Computed values

crystal; system; functional; remark; initial-state O 1s core-level binding energy shift relative to the O average in the defect-free film [eV]; O 1s binding energy shift without final-state effects, relative to the same atom in the absence of the defect [eV]
InGaZnO₄ (amorphous, low density, 5.53 g/cm³); "O atom (bonded to 3 In and 1 Zn; 3.61 Å from the defect) at interstitial H (charge +1; as a hydroxyl; nearest metals In at 2.6 Å, Zn at 2.7 Å, In at 2.8 Å, Ga at 3.0 Å and In at 3.1 Å)"; r²SCAN; "not checked against measurements; a learned potential made the glass; without the cell's charged background, about 0.2 eV higher per unit of positive charge; with the core hole its sign may differ"; -0.34; 0.16